Calculations on manganese on the scandium site in orthorhombic ScAgBaS3 in No. 62 (at the defect's most favorable μ limit) with r²SCAN with HSE06 band edges yield a formation energy with the Fermi level at midgap of 0.21 eV.
Calculations on tetragonal Ca3Ge2 in No. 127 with r2SCAN yield a quadrupole asymmetry parameter for germanium of 0.52.
Calculations on monoclinic Al2GaN3 in No. 8 with r2SCAN (remark: signs depend on the cell's orientation) yield a r53 of 0.33 pm/V, a r31 of 0.13 pm/V, a r23 of 0.08 pm/V and a r42 of 0.00 pm/V.
With r2SCAN, we obtain for tetragonal GaCu2CaS4 in No. 121 a universal elastic anisotropy index of 0.82.
Calculations on vanadium on the lithium site in tetragonal lithium cyanamide (Li2CN2) in No. 139 (at the defect's most favorable μ limit) with r²SCAN with HSE06 band edges yield a formation energy (charge +3, Fermi level at VBM) of 0.34 eV and a formation energy (charge +2, Fermi level at VBM) of -0.31 eV.
With r2SCAN, we obtain for an oxygen divacancy (V_O–V_O) in cubic scandium oxide in No. 206 a lowest energy found at a separation of 3.63 Å relative to the nearest-neighbor pair (charge state +4) of 0.12 eV, a lowest energy found at a separation of 5.55 Å relative to the nearest-neighbor pair (charge state +4) of -0.21 eV and a lowest energy found at a separation of 5.95 Å relative to the nearest-neighbor pair (charge state +4) of -0.34 eV.
Calculations on potassium on the barium site in tetragonal PtSm2BaO5 in No. 127 (at the defect's most favorable μ limit) with r²SCAN with HSE06 band edges (remark: further charges may be stable) yield a formation energy (charge 0, Fermi level at VBM) of 0.59 eV.
With r²SCAN with spin–orbit coupling, we obtain for BaLaAgSeS2 in Cmcm an intrinsic Seebeck coefficient at 900 K of -418 μV K⁻¹.
Calculations on ScPt2Sn in Pmmn with r2SCAN yield a Vzz(Pt) of -2.54 ×10²¹ V/m² and a quadrupole asymmetry parameter for platinum of 0.60.
With r²SCAN+U, we obtain for cubic Ga4Mn3LaO12 in No. 204 (temperature: 600 K) a heat-carrier mean free path (median) of 40 nm and a median τph (heat carriers) of 10 ps.
With r²SCAN with spin–orbit coupling, we obtain for hexagonal GaV4PN2 in No. 187 a MAE per unit volume of 0.023 MJ/m³ and an E_MCA of 0.0065 meV per magnetic atom.
With HSE06 with spin–orbit coupling, we obtain for the Al0.3125Ga0.6875P0.8125Sb0.1875/GaAs heterojunction, pseudomorphic on GaAs(001) (remark: the electron barrier from the first layer into the second and hole barrier from the first layer into the second missed their lab checks) a CBO (second layer relative to the first layer) of -0.140 eV.